La_Ta substitution in the TiN(001)/amorphous Ta$_2$O$_5$/TiN(001) sandwich containing 5.2 extra O per nm², 2.9 Å from the terminating plane of the electrode at interface 1, local bonding 1 N + 6 O, density per area 8.6×10¹³ cm⁻² by GGA-PBEsol (remark: one site in one model; includes a wider rearrangement of the stack; another form of the defect shifts it differently; only its sign was checked against measurements) -> electron barrier shift (positive for an increase in effective work function) 0.01 eV
F_O in the TiN(001)–m-HfO$_2$(010)–TiN(001) capacitor stack with 7.5 surplus O per nm², in the m-HfO$_2$ dielectric, 4.5 Å from the terminating plane of the electrode at interface 1, first shell of 3 Hf, density per area 9.4×10¹³ cm⁻² by HSE (remark: one site in one model; includes a wider rearrangement of the stack; only its sign was checked against measurements) -> electron barrier shift (positive for an increase in effective work function) -0.30 eV